According to SOGGA, geikielite (MgO3Ti) has a lowest optical phonon at the zone centre (negative if imaginary) of 223.6 cm⁻¹, a mean electronic relative permittivity of 4.764, a long-wavelength refractive index (mean over directions) of 2.183 and a birefringence (extraordinary less ordinary index) of -0.299. When MgO3Ti (R-3) is measured, the refractive index is 2.19 (geikielite (hexagonal), mean index).
According to DFT (PBEsol), PbSSeSn (R3m, rhombohedral) (-0.8% axial strain in the [1-100] direction) has a lowest optical phonon at the zone centre (negative if imaginary) of 39.68 cm⁻¹.
According to DFT (PBEsol), MgTlF3 (Pm-3m) (at 4 GPa) has a lowest optical phonon at the zone centre (negative if imaginary) of 106.8 cm⁻¹, a mean electronic relative permittivity of 3.356, a long-wavelength refractive index (mean over directions) of 1.832 and a birefringence (extraordinary less ordinary index) of 0.000.
According to HSE06 hybrid DFT, AlCo4Ga3Y2 (Amm2, orthorhombic) has a lowest optical phonon at the zone centre (negative if imaginary) of 87.38 cm⁻¹.
According to PET-MAD-S 1.6 (machine-learned potential), AgCu3 (P-6m2, hexagonal) has a lowest optical phonon at the zone centre (negative if imaginary) of 59.99 cm⁻¹.
At the DFT (PBEsol) level, Au5Pd (Cmmm, orthorhombic) (in the NiAu5 lattice) shows a lowest optical phonon at the zone centre (negative if imaginary) of 86.15 cm⁻¹.
At the r2SCAN meta-GGA level, Mg2CdZnTe4 (Pmm2) shows a lowest optical phonon at the zone centre (negative if imaginary) of 36.70 cm⁻¹, a mean electronic relative permittivity of 6.174 and a long-wavelength refractive index (mean over directions) of 2.485.
According to r2SCAN meta-GGA, Co3N (P6_322, hexagonal) (uniaxially strained by +1.5% along [0001], zero transverse strain) (remark: doubtful: the result may have an error that comes from the set-up or the analysis) has a lowest optical phonon at the zone centre (negative if imaginary) of -751.4 cm⁻¹.
According to MACE-MPA-0 (machine-learned potential), MoO6W (R3m, rhombohedral) (pressurized to 4 GPa) has a lowest optical phonon at the zone centre (negative if imaginary) of -77.38 cm⁻¹.
At the r2SCAN meta-GGA level, NiTa (P2_1/m, monoclinic) shows a lowest optical phonon at the zone centre (negative if imaginary) of 77.81 cm⁻¹.
At the DFT (PBEsol) level, La3SSb2 (P-3m1, trigonal) shows a lowest optical phonon at the zone centre (negative if imaginary) of 74.65 cm⁻¹, a resistivity from phonons at 300 K (in the basal plane) of 39.43 μΩ cm, a resistivity from phonons at 300 K (along c) of 58.79 μΩ cm, an electron-phonon coupling constant λ of 0.278 and an electrons' mean free path at 300 K of 7.247 nm.
According to HSE12, anti-ThCr2Si2-type BiGd2O2 (+1% axial strain in the [001] direction) has a lowest optical phonon at the zone centre (negative if imaginary) of 53.24 cm⁻¹.